Simulation summary

[PBE] PbSnSTe in C2/m, +1% uniaxial strain along [010]: longest distance from Sn to its first shell of neighbours = 3.226 Å, mean transverse strain = -0.318 %
[PBEsol] ordered Sn₀.₅Si₀.₅O₂ in #7, +3% uniaxial deformation along [010]: longest distance from Sn to its first shell of neighbours = 1.946 Å, mean transverse strain = -0.511 %
[PBEsol] ordered Ge₀.₅Sn₀.₂₅Si₀.₂₅O₂ in #71, -0.8% equibiaxial strain in (010): longest distance from Sn to its first shell of neighbours = 2.022 Å, strain normal to the (010) plane = 0.319 %
[rev-vdW-DF2] SnWSe4 in P2/m, at 1 GPa: longest distance from Sn to its first shell of neighbours = 2.801 Å, change in volume = -2.633 %
[PBEsol] Ag3 Cu3 Sn2 in #6, +0.8% uniaxial deformation along [001]: longest distance from Sn to its first shell of neighbours = 3.049 Å, mean transverse strain = -0.310 %
[PBEsol] K2BaSnO4 in C2/m, +1.2% biaxial strain in the (100) plane: longest distance from Sn to its first shell of neighbours = 2.244 Å, strain normal to the (100) plane = -0.503 %
[r2SCAN] Sn2ZrTiO6 in Amm2, -0.75% biaxial strain in the (001) plane: longest distance from Sn to its first shell of neighbours = 2.544 Å, strain normal to the (001) plane = 0.791 %
[PBEsol] ε-Cu₃Sn in #59, +2.4% equibiaxial strain in (001): longest distance from Sn to its first shell of neighbours = 2.791 Å, strain normal to the (001) plane = -3.184 %
[PBE] ordered Sn₀.₅Ge₀.₅O₂ in #65, +2% uniaxial deformation along [001]: longest distance from Sn to its first shell of neighbours = 2.095 Å, mean transverse strain = -0.700 %
[PBE] ε-Ag₃Sn, -1.5% equibiaxial strain in (001): longest distance from Sn to its first shell of neighbours = 3.076 Å, strain normal to the (001) plane = 2.422 %
[PBE] Ge6 Si5 Sn1 in #8, +2.4% uniaxial deformation along [100]: longest distance from Sn to its first shell of neighbours = 2.677 Å, mean transverse strain = -0.370 %
[PBEsol] Pb4 Sn1 Te5 in #12, +0.5% equibiaxial strain in (100): longest distance from Sn to its first shell of neighbours = 3.165 Å, strain normal to the (100) plane = -0.445 %
[PBE] Na6 S7 Sn2 in #15, -1.5% equibiaxial strain in (100): longest distance from Sn to its first shell of neighbours = 2.469 Å, strain normal to the (100) plane = 2.352 %
[PBE] Ni3Sn3Sb in Cm, +0.5% biaxial strain in the (100) plane: longest distance from Sn to its first shell of neighbours = 3.018 Å, strain normal to the (100) plane = -0.512 %
[PBE] Co2SnSi in Imm2: longest distance from Sn to its first shell of neighbours = 2.698 Å
[r2SCAN] Cd1 O3 Sn1 in #12, +2.4% uniaxial deformation along [010]: longest distance from Sn to its first shell of neighbours = 2.286 Å, mean transverse strain = -0.777 %